When YVSe4 [I41/a] is calculated with TASK, the conduction-band effective mass is 1.51 m_0.
When GeAs2S2Te2 [Imm2, orthorhombic] is calculated with r²SCAN, the density is 5.067 g/cm³, the avg. NN distance r_NN is 2.424 Å, the length of lattice vector a is 5.474 Å, the lattice parameter b is 5.694 Å, the cell parameter along the c axis is 11.39 Å and the average distance from the As site to its 6 nearest neighbors is 2.825 Å.
When HfIrSn [F-43m, cubic] is calculated with BLYP (remark: doubtful: it includes the strain energy of another functional's geometry), the ΔE relative to P-62m is -138.8 meV per atom.
When Ni2Cu2Sn3 [Amm2, orthorhombic] is calculated with PBEsol, the Debye characteristic temperature from elastic data is 268.3 K.
When TiPdPb [F-43m] is calculated with LDA, the hole conductivity effective mass (directional harmonic mean) is 0.836 m_0, the G_Hill is 44.29 GPa, the Young's modulus (Voigt–Reuss–Hill average) is 119.6 GPa, the stiffness matrix element C11 is 180.7 GPa and the stiffness matrix element C12 is 109.0 GPa.
When Tl2RuCl2Br4 [C2/m] (-2.25% biaxial strain in the (010) plane) is calculated with PBEsol, the electronic density of states near the Fermi level (within about 0.2 eV) is 0.536 states/eV per atom, the DOS spin polarization near E_F is -84.76 %, the largest local magnetic moment (spin contribution) is 1.266 μB, the E_strained − E_unstrained is 2.745 meV per atom and the average in-plane stress (tensile positive) is -0.674 GPa.
We ran r²SCAN on LiAlSe2 (lithium aluminum selenide) [I-42d, tetragonal] and found that its ΔH_f is -1.3 eV/atom.
We ran MS1 on ordered Mg0.4Zn0.6S [I-4m2, tetragonal] (on the lattice of Mg2Cd3S5) and found that its theoretical bandgap energy is 2.5 eV.
When Sr2NiO3I [P4/nmm, tetragonal] is calculated with r²SCAN+rVV10, the V/N is 18 Å3/atom.
When CrPd8 [I4/mmm] (spins ferromagnetic) is calculated with rVV10 (remark: doubtful: it includes the strain energy of another functional's geometry), the ΔH_f is 0.0 eV/atom.
We ran AM05 on CaLaAgS2Se [Cmcm, orthorhombic] and found that its theoretical min. direct gap is 1.730 eV.
We ran TM on Ta2Re2S6TeSe [Cm] (remark: doubtful: it includes the strain energy of another functional's geometry) and found that its ΔH_f is -0.7 eV/atom.
When HfNbSe2Te2 [C2/m] (+1% biaxial strain in the (100) plane, other dimensions held) is calculated with rev-vdW-DF2, the theoretical bandgap energy is 0.0 eV.
When Li10SiP2S12 [P42mc, tetragonal] is calculated with r²SCAN, the V/N is 19 Å3/atom.
We ran LDA on Cs2NaLaBr2Cl4 [P4/mmm] (P4/mmm order with 33% unlike pairs) and found that its theoretical bandgap energy is 3.1 eV.
When Rb2GeSe2O8 [R-3m, rhombohedral] is calculated with revTPSS, the ΔH_f is -1.1 eV/atom.